Computed values

1. monoclinic diarsenic triselenide, Ni substituting for As, occupying 4e with 3 Se neighbours at an average 2.42 Å: r2SCAN+rVV10 with HSE06 band edges (remark: this method missed its lab check on levels) ZPL (e⁻ capture at q = 0) 1.27 eV, dFC (electron capture, initial charge state 0) 0.19 eV, mean phonon energy ħω for electron capture at q = 0 21 meV, Huang–Rhys factor S (lower bound, electron capture, q = 0) 9.1, classical barrier for electron capture by multiphonon emission at a center of charge 0 1.55 eV, emission linewidth at 300 K for electron capture by the 0 charge state 0.24 eV
2. aluminium antimonide, Se substituting for Sb: DD-RSH-CAM (remark: this method missed its lab check on levels) zero-phonon line for hole capture in charge state 0 1.55 eV, reorganization energy for hole capture by the q = 0 defect 0.09 eV, peak photon energy emitted if hole capture by the 0 charge state is radiative 1.46 eV, emission linewidth at 300 K for hole capture by the 0 charge state 0.16 eV
3. ordered AlSb0.5As0.5 [No. 115], Ti substituting for Al, alloy with an ordered atomic arrangement: r2SCAN+rVV10 with HSE06 band edges (remark: this method missed its lab check on levels) ZPL (e⁻ capture at q = +1) 0.73 eV, dFC (electron capture, initial charge state +1) 0.12 eV, mean phonon energy ħω for electron capture at q = +1 34 meV, Huang–Rhys factor S (lower bound, electron capture, q = +1) 3.4, classical barrier for electron capture by multiphonon emission at a center of charge +1 0.80 eV, emission linewidth at 300 K for electron capture by the +1 charge state 0.19 eV
4. MgZnSe2 [P-4m2], W on Mg's site, an ordered alloy: DFT-HSE06 ZPL (e⁻ capture at q = +2) 1.50 eV, dFC (electron capture, initial charge state +2) 0.42 eV, mean phonon energy ħω for electron capture at q = +2 23 meV, Huang–Rhys factor S (lower bound, electron capture, q = +2) 18.1, classical barrier for electron capture by multiphonon emission at a center of charge +2 0.68 eV, emission peak energy for radiative electron capture in charge state +2 1.08 eV
5. rhombohedral dibismuth tritelluride, Nb substituting for Bi: r2SCAN+rVV10 with HSE06 band edges (remark: a charge may not be stable; this method missed its lab check on levels) zero-phonon line for hole capture in charge state 0 0.48 eV, reorganization energy for hole capture by the q = 0 defect 0.11 eV, emission linewidth at 300 K for hole capture by the 0 charge state 0.17 eV
6. MgZn3Se4 [P-43m], Hf on Zn's site, an ordered alloy: r2SCAN with HSE06 band edges zero-phonon line for hole capture in charge state +1 1.86 eV, reorganization energy for hole capture by the q = +1 defect 0.29 eV, ⟨ħω⟩ (h⁺ capture, initial q = +1) 26 meV, lower limit of the Huang-Rhys parameter for hole capture at q = +1 11.2, classical nonradiative hole-trapping barrier (defect charge +1 before capture) 2.17 eV, emission linewidth at 300 K for hole capture by the +1 charge state 0.30 eV
7. MgAl2O4 spinel [Fd-3m], interstitial Ni: r2SCAN with HSE06 band edges (remark: a lower state may be missing) zero-phonon line for hole capture in charge state +1 4.08 eV, reorganization energy for hole capture by the q = +1 defect 1.78 eV, ⟨ħω⟩ (h⁺ capture, initial q = +1) 61 meV, lower limit of the Huang-Rhys parameter for hole capture at q = +1 29.0, classical nonradiative hole-trapping barrier (defect charge +1 before capture) 0.74 eV, emission linewidth at 300 K for hole capture by the +1 charge state 0.86 eV
8. luzonite Ga3AlAs4 [P-43m], Ta on Ga's site, an ordered alloy: DFT-HSE06 ZPL (e⁻ capture at q = +1) 0.95 eV, dFC (electron capture, initial charge state +1) 0.10 eV, emission peak energy for radiative electron capture in charge state +1 0.85 eV, emission linewidth at 300 K for electron capture by the +1 charge state 0.17 eV
9. MgZn7Se8 [F-43m], Pb on Mg's site, an ordered alloy: DD-RSH-CAM ZPL (e⁻ capture at q = +1) 1.67 eV, dFC (electron capture, initial charge state +1) 0.35 eV, mean phonon energy ħω for electron capture at q = +1 24 meV, Huang–Rhys factor S (lower bound, electron capture, q = +1) 14.7, classical barrier for electron capture by multiphonon emission at a center of charge +1 1.22 eV, emission peak energy for radiative electron capture in charge state +1 1.32 eV
10. cubic La2O3 [Ia-3], interstitial W: DFT-HSE06 (remark: a lower state may be missing; a charge may not be stable; this method missed its lab check on levels) ZPL (e⁻ capture at q = +5) 2.53 eV, dFC (electron capture, initial charge state +5) 1.04 eV, mean phonon energy ħω for electron capture at q = +5 62 meV, Huang–Rhys factor S (lower bound, electron capture, q = +5) 16.8, classical barrier for electron capture by multiphonon emission at a center of charge +5 0.53 eV, emission peak energy for radiative electron capture in charge state +5 1.48 eV
11. ordered In0.25Al0.75P [No. 215], Ta at an interstitial site, alloy with an ordered atomic arrangement: r2SCAN with HSE06 band edges (remark: a lower state may be missing) zero-phonon line for hole capture in charge state +1 1.26 eV, reorganization energy for hole capture by the q = +1 defect 0.18 eV, ⟨ħω⟩ (h⁺ capture, initial q = +1) 38 meV, lower limit of the Huang-Rhys parameter for hole capture at q = +1 4.8, classical nonradiative hole-trapping barrier (defect charge +1 before capture) 1.60 eV, emission linewidth at 300 K for hole capture by the +1 charge state 0.25 eV
12. GaAlSb2 [P-4m2], Re on Al's site, an ordered alloy: r2SCAN+rVV10 with HSE06 band edges ZPL (e⁻ capture at q = +1) 0.88 eV, dFC (electron capture, initial charge state +1) 0.06 eV, emission linewidth at 300 K for electron capture by the +1 charge state 0.13 eV
13. zircon-type ZrSiO4, Cd substituting for Zr: DD-RSH-CAM (remark: a charge may not be stable) ZPL (e⁻ capture at q = -1) 5.92 eV, dFC (electron capture, initial charge state -1) 1.48 eV, mean phonon energy ħω for electron capture at q = -1 76 meV, Huang–Rhys factor S (lower bound, electron capture, q = -1) 19.4, classical barrier for electron capture by multiphonon emission at a center of charge -1 3.34 eV, emission peak energy for radiative electron capture in charge state -1 4.44 eV
14. Pb2ZrTiO6 [R3m], interstitial Ag: r2SCAN with HSE06 band edges (remark: a lower state may be missing; a charge may not be stable) ZPL (e⁻ capture at q = +2) 2.76 eV, dFC (electron capture, initial charge state +2) 0.98 eV, mean phonon energy ħω for electron capture at q = +2 58 meV, Huang–Rhys factor S (lower bound, electron capture, q = +2) 17.0, classical barrier for electron capture by multiphonon emission at a center of charge +2 0.80 eV, emission linewidth at 300 K for electron capture by the +2 charge state 0.63 eV
15. stibnite Sb2S3 [Pnma], C on S's site, on the 4c site with 3 Sb neighbours at a mean 2.72 Å: r2SCAN+rVV10 with HSE06 band edges (remark: an unsure finite-size correction) zero-phonon line for hole capture in charge state +5 0.98 eV, reorganization energy for hole capture by the q = +5 defect 0.54 eV, classical nonradiative hole-trapping barrier (defect charge +5 before capture) 0.09 eV
16. ordered In0.5Al0.5P [No. 115], As at an interstitial site: r2SCAN with HSE06 band edges (remark: a lower state may be missing) ZPL (e⁻ capture at q = +1) 1.19 eV